First-principles data

formula  symmetry  system  functional  remark  result
α-cristobalite SiO2(101) with a surface fluorine density of 4.9 nm⁻²  -  etch step (*O)SiF3 + HF(g) + NH3(g) → *OH + NH3(g) + SiF4(g) (HF breaking the last Si-O back bond, with NH3 as the proton's relay; once the site has reacted with 2 HF), computational cell spanning 1.63 nm² in the surface plane  RPBE//r2SCAN+rVV10  not checked against measurements  reaction energy from separated reactants to separated products -0.54 eV; ΔE_rxn from isolated reactants to adsorbed products (before desorption) -0.68 eV; E_des (both gaseous products together) 0.14 eV
ZB indium(III) phosphide  -  Cd–N complex (Cd_In–N_P), charge state -1, C_3v symmetry  RPBE at r2SCAN's lattice  -  mean N–In distance over 3 neighbors of the defect N atom in a 64-site cell with one k-point 2.218 Å
W on Ga's site with added H near the interface of amorphous SiO2 on amorphous InGaZnO4 (model 2)  -  within non-crystalline InGaZnO4, 1.8 Å from interface no. 1  TASK  one site in one model; one charge is only metastable; the glass itself may hold the carrier; the passivant doesn't stay bonded at the defect; includes a wider rearrangement of the stack; an unsure charge correction; not checked against measurements  +4/+3 CTL referenced to the VBM of amorphous InGaZnO4 2.54 eV; +2/+1 CTL referenced to the VBM of amorphous InGaZnO4 2.56 eV
one S atom on free-standing monolayer h-BN, single B vacancy with 3 rim atoms replaced by O  -  -  rev-vdW-DF2 on r2SCAN+rVV10 geometries  r2SCAN+rVV10 missed the one such barrier measured; bonds of the sheet break open; partly strain, at r2SCAN+rVV10's lattice constant  transition-state energy for permeation relative to the free atom 1.34 eV; ΔETS (permeation, pristine-sheet adatom reference) 2.31 eV
hexagonal Al1 N1 Ti2  P6_3/mmc, No. 194  vacancy-mediated migration of Bi, occupying the Al lattice site, associated with a missing Al atom  r²SCAN  this method missed its lab check  extrinsic diffusion activation energy (fixed vacancy concentration) 0.29 eV
a-HfO2, initially bare, with O swapped for 2 Cl at 7.5 nm⁻²  -  recoil ejection of HfCl4 from the surface, HfCl4 incl. shared ligands, outward surface-normal recoil of 5.693 eV (one trajectory), 2 Hf-Cl, 1 Cl-Hf surface bonds, Hf 1.39 Å below the top atom, 1.19 nm² cell, 0 K  r2SCAN molecular dynamics  a learned potential made the glass  HfCl4 displacement along the outward normal at t = 29.04 fs 0.52 Å; HfCl4 displacement along the outward normal at t = 59.04 fs 1.01 Å; HfCl4 displacement along the outward normal at t = 95.04 fs 1.54 Å; HfCl4 displacement along the outward normal at t = 131.04 fs 2.04 Å; HfCl4 displacement along the outward normal at t = 167.04 fs 2.51 Å; HfCl4 displacement along the outward normal at t = 206.04 fs 3.00 Å
reaction Rh(EtCp)(cod)* → Rh(EtCp)* + cod* on Rh(111) precovered with 1.3 (EtCp) per nm²  -  1.57 nm² cell, cod: 1,5-cyclooctadiene  RPBE//rev-vdW-DF2  DFT didn't follow the whole path; the clean surface's value is doubtful  transition-state destabilization relative to the clean surface, both energies referenced to the gas (positive = less stable) 0.34 eV
amorphous indium gallium zinc oxide with an atomic ratio of In:Ga:Zn = 4:1:1  -  In atom (with a share of the trapped electrons; neighbours O at 2.08, 2.13, 2.27 and 2.44 Å; nearest metal In at 2.90 Å; 1.73 Å from the defect) at an O vacancy (charge 0; the missing O was bonded to 3 In; nearest metals In at 1.7 Å, In at 2.1 Å, In at 2.5 Å, In at 3.1 Å and In at 3.1 Å)  LAK ΔSCF on r2SCAN geometries  not checked against measurements; a learned potential made the glass; it may ionize in a larger cell  In 3d core-level shift (CLS) from the mean In binding energy in the pristine film -0.27 eV
regular Ge-Ge bond + H near the GeO2/Ge(001) interface (model 2)  -  0.0 Å from interface 1 on the Ge side  r²SCAN  one site in one model; the passivant doesn't stay bonded at the defect; this method missed its lab check  O–H bond length in charge state +1 1.006 Å; harmonic O-H stretch frequency at charge +1 2937 1/cm; harmonic ν̃(O–D) for defect charge +1 2138 1/cm
In2Te3 analogue of monolayer α-In2Se3  -  relaxed from polar initial positions, fourfold metal on the lower side, sixfold on the upper  GGA-PBEsol  not checked against measurements  energy of the valence band top measured from the vacuum level above -5.489 eV; CBM energy referenced to the top-surface vacuum level -4.811 eV
hydroxylated hexagonal La2O3(0001) (10.0 OH/nm²)  -  C atom (in C4H13HfN2O; bonded to 3 H and N; one of 4 alike) of the adsorbed product of the step O-Hf(NMe2)3* + H2O → O-Hf(NMe2)2(OH)* + HNMe2 (earlier: Hf(NMe2)4 binds at O-H and loses NMe2 as HNMe2), areal coverage of 0.83 per square nanometer  r2SCAN ΔSCF on r2SCAN+rVV10 geometries  not checked against measurements; one of several forms of this termination; the surface is metastable, as it has a lower form; the product may have lower forms  initial-state C 1s binding energy shift vs. C bonded to 3 H and N in gas-phase Hf(NMe2)4, mean of 8 such atoms -1.03 eV
stack of 6 WSe2 monolayers in AbA BcB AbA CaC BcB CaC order  -  sites labeled bottom to top, uppercase for anions and lowercase for cations  HSE06-D3(BJ) on r2SCAN+rVV10 geometries  not checked against measurements  potential step ΔV (upper minus lower vacuum) 48.4 mV; P_2D (out of plane, positive upward) 0.429 pC/m
amorphous Ga-Zn oxide (Ga:Zn = 5:1)  -  O atom (bonded to 2 Ga and 1 Zn; 2.78 Å from the defect) at an O vacancy (charge +2; the missing O was bonded to 2 Ga and 1 Zn; nearest metals Zn at 2.1 Å, Ga at 2.4 Å, Ga at 2.6 Å, Ga at 2.9 Å and Ga at 3.2 Å)  HSE06 on r2SCAN geometries  such values missed their lab check; a learned potential made the glass  NQCC C_Q for ¹⁷O 6.74 MHz
wurtzite aluminum nitride  -  Ga–Hf complex (Ga_Al–Hf_Al), charge 0, spin 1/2, about C1 symmetry, nucleus: Al with 4 N at 1.87 to 1.90 Å, 5.34 Å from the atom with the most spin  r2SCAN on HSE06 geometries  -  ²⁷Al quadrupolar coupling constant 2.26 MHz; net spin within the atom's Voronoi cell 0.008 electrons
β-Si3N4(0001) with 6.0 F and 6.0 NH per nm²  -  C atom (in C6H18N3Zr; bonded to 3 H and N; one of 6 alike) of reacted Zr(NMe2)4 (split into C6H18FN3Zr (with F from the slab, with no bond to the surface) and C2H6N (on Si)), areal coverage of 0.67 per square nanometer  r2SCAN ΔSCF on r2SCAN+rVV10 geometries  not checked against measurements; other products may be lower  C 1s XPS binding-energy shift referenced to the 8-atom mean for C bonded to 3 H and N in gaseous Zr[N(CH3)2]4 0.07 eV; initial-state part of the C 1s shift (relative to C bonded to 3 H and N in gaseous Zr(NMe2)4, a mean over 8 such atoms) 0.83 eV; final-state (screening) part of the C 1s shift relative to C bonded to 3 H and N in gaseous Zr(NMe2)4, a mean over 8 such atoms -0.76 eV
the reaction (CH3)3CNH2* → CH3C(CH2)(CH3)NH2* + H* on Ru(0001) precovered with 2.0 CH2CHCHCH2 per nm²  -  1.02 nm² cell  RPBE//rev-vdW-DF2  any barrier to entering the layer is left out  transition-state energy referenced to the vapor-phase reactant 1.31 eV
4H-SiC(000-1), with one H on each top C atom, after replacing 3.1 H per nm² by Br  -  reaction H(surface) + 1/2 Br2(g) → Br(surface) + 1/2 H2(g), 0.98 nm² cell  RPBE//r2SCAN+rVV10  r2SCAN+rVV10 missed its lab check on metals; on the hexagonally stacked one of this polytype's two terraces  ΔEr averaged over coverage from 0 to this value 0.38 eV
MgZnSe2  P-4m2  interstitial Ni, an ordered alloy, in the growth that favours it most, with chemical potentials relative to the elements of 0 eV for Ni  r2SCAN+rVV10 with HSE06 band edges  a lower state may be missing; an unsure finite-size correction; not checked against measurements  formation energy E_f of the defect with charge +3 for a Fermi level at the top of the valence band 0.15 eV
cubic HfN (hafnium mononitride)  Fm-3m, No. 225  freestanding 0.9-nm-thick (100)-oriented thin film, thickness of 4 atomic planes  PBEsol on rescaled r2SCAN geometries  -  electronic density of states at the Fermi energy, N(EF) 0.438 states/(eV atom)
amorphous In-Zn oxide (In:Zn = 2:1)  -  Zn atom (neighbours O at 1.92, 1.96, 2.00, 2.17 and 2.43 Å; nearest metal Zn at 2.92 Å; 2.42 Å from the defect) at interstitial H (charge +1; as a hydroxyl; nearest metals Zn at 2.4 Å, Zn at 2.5 Å, In at 2.6 Å, Zn at 2.6 Å and Zn at 3.0 Å)  HSE06 ΔSCF on r2SCAN geometries  not checked against measurements; a learned potential made the glass; without the cell's charged background, about 0.2 eV higher per unit of positive charge  Zn 2p core-level shift (CLS) from the mean Zn binding energy in the pristine film 0.25 eV
aqueous oxidation of the Si-H bond of Si(SiH3)(OH)2-H (a cluster model of silicon) by H2O2 with HF  -  microsolvated by 3 additional waters, 1 M etchant with its components preassociated, oxidation via a stepwise route  DLPNO-CCSD(T)/CBS//B3LYP-D4 plus ωB97M-V/SMD solvation  this method missed its lab check; the change with temperature is unreliable  log10 k (Eyring, per bond, k in s⁻¹, 80 °C, 1 M preassociated etchant) -4.9
C  Fd-3m  interstitial Ni, charge +1, 1 unpaired electron, no free-carrier scattering, 1e20 defects/cm³  r2SCAN + T-matrix and Boltzmann transport  this method missed its lab check on dopants that give free carriers; leaves out scattering by the defect's spin or reorientation; may not be converged in the phonon mesh; rough, as its electronic state depends on the k-points; rough, as an atom is too loosely held to be harmonic  phonon thermal conductivity degradation (T = 300 K) 86 %; extra thermal resistivity at T = 300 K 2.7 m K/kW
amorphous In-Ga-Zn oxide (In:Ga:Zn = 3:1:1)  -  Ga atom (neighbours O at 1.82, 1.83 and 1.84 Å; H at 1.59 Å; nearest metal In at 2.84 Å; 1.59 Å from the defect) at an O vacancy holding one H (charge +1; as H on metal; the missing O was bonded to 2 In, 1 Ga and 1 Zn; nearest metals Ga at 1.8 Å, Zn at 2.3 Å, In at 2.6 Å, In at 2.9 Å and In at 3.1 Å)  r²SCAN  not checked against measurements; a learned potential made the glass; without the cell's charged background, about 0.2 eV higher per unit of positive charge; with the core hole its sign may differ  ΔEB(Ga 1s, initial state) with respect to the pristine-film Ga average 0.02 eV; defect-induced initial-state shift in the Ga 1s binding energy of the same atom 0.28 eV
gas-phase addition of HBr to MoO2Cl2 to form MoO(OH)BrCl2  -  -  PBE0-D3(BJ)//ωB97X-D3(BJ)  not checked against measurements  ΔH of reaction at 298 K -4.9 kJ/mol
wurtzite zinc(II) oxide  P6_3mc, No. 186  Pd at the Zn position, charge +1, spin 3/2, about C3v symmetry, nucleus: Zn with 4 O at 1.95 to 2.01 Å, 3.3 Å from the atom with the most spin, mean of 6 alike  HSE  -  ⁶⁷Zn electric quadrupole coupling e²qQ/h 10.3 MHz; asymmetry parameter of the electric-field-gradient (EFG) tensor 0.30; net spin within the atom's Voronoi cell 0.005 electrons; Ns↑ − Ns↓ in the atom's PAW sphere -0.001 electrons; PAW-sphere p spin population of the atom -0.001 electrons; d contribution to the site's PAW-sphere spin magnetisation 0.007 electrons
aqueous conversion of [Sb(C3H2O4)(OH)4]⁻ (octahedral, singlet, ligand bound by 2 carboxyl O) to [Sb(C3H3O4)(OH)5]⁻ (octahedral, singlet, ligand bound by 1 carboxyl O, protonated at carboxyl O)  -  balanced by liquid water; ligand, in any protonation state: malonate  ωB97M-V/SMD//B3LYP-D4 with no outer waters  not checked against measurements  standard ΔG at 25 °C 17.4 kJ/mol
glassy In2O3  -  O atom (neighbours In at 2.11 Å (which has 6 O), In at 2.13 Å (6 O), In at 2.20 Å (5 O), In at 2.35 Å (6 O); 2.3 Å from the defect) at an O vacancy (charge +2; the missing O was bonded to 4 In; nearest metals In at 2.1 Å, In at 2.3 Å, In at 2.6 Å, In at 2.7 Å and In at 3.3 Å), broadening of 1 eV, energy axis shifted so the ZnO peak matches experiment  LAK with a full core hole on r2SCAN geometries  not checked against measurements; a learned potential made the glass  X-ray absorption cross-section σ at O K-edge peak 1 of 4 1.09 Mb; σ_peak (O K-edge, 2nd of 4 peaks) 0.58 Mb; O K-edge absorption cross section at the 3rd of 4 peaks 0.64 Mb; O K-edge XAS peak cross-section (peak 4 of 4) 0.45 Mb
amorphous In-Zn oxide (In:Zn = 1:2)  -  In atom (bonded to 6 O; 3.06 Å from the defect) at interstitial H (charge -1; as a hydroxyl; nearest metals Zn at 2.4 Å, Zn at 2.5 Å, In at 2.9 Å, Zn at 3.0 Å and In at 3.1 Å)  HSE06 on r2SCAN geometries  such values missed their lab check, which had only other elements; a learned potential made the glass; it may ionize in a larger cell; metals trap two of the electrons, and in HSE06 such forms are almost never as stable as charge +1; includes a lasting rearrangement of the glass  ¹¹⁵In quadrupolar coupling constant C_Q 151 MHz
amorphous In-Ga-Zn oxide (In:Ga:Zn = 1:3:6)  -  O atom (bonded to 1 Ga and 2 Zn; 3.12 Å from the defect) (the higher in coupling of 2 such) at interstitial H (charge -1; as H on metal; nearest metals Zn at 1.7 Å, Zn at 1.7 Å, Zn at 3.1 Å, Zn at 3.1 Å and Zn at 3.3 Å)  r²SCAN  such values missed their lab check; a learned potential made the glass; usually not the lowest form at this charge  NQCC C_Q for ¹⁷O 4.97 MHz; EFG tensor asymmetry 0.31
Al(CH3)2I adsorbed on Al-terminated D023-ZrAl3(110)  -  -  RPBE//rev-vdW-DF2  the same calculation in rev-vdW-DF2 missed its lab check; some starts fell apart, so it may be short-lived  Ead (negative = bound) -0.55 eV; formation energy relative to Al(s), CH4(g), HI(g) and H2(g) -0.20 eV
protonolysis reaction BCl3(g) + PH3(g) → BCl2PH2(g) + HCl(g)  -  -  transition-state theory with Eckart tunneling on PW6B95-D3(BJ)//ωB97X-D3(BJ)  the same calculation in ωB97M-V missed its lab check on rates  log10 of the high-pressure-limit rate constant (cm³ molecule⁻¹ s⁻¹) at 100 °C -30.8; log10 of the high-pressure-limit rate constant (cm³ molecule⁻¹ s⁻¹) at 200 °C -27.0; log10 of the high-pressure-limit rate constant (cm³ molecule⁻¹ s⁻¹) at 300 °C -24.5; log10 of the high-pressure-limit rate constant (cm³ molecule⁻¹ s⁻¹) at 400 °C -22.6
tetragonal IrO2 (iridium dioxide)  P4_2/mnm, No. 136  boron trapped by the oxygen vacancy, B next to 3 O, host Ir displaced off the lattice sites, including the vacancy's formation, B taken from α-rhombohedral B, removed O referred to the pure element  r2SCAN+rVV10 on rescaled r2SCAN geometries  not checked against measurements  solution energy without ZPE correction 2.52 eV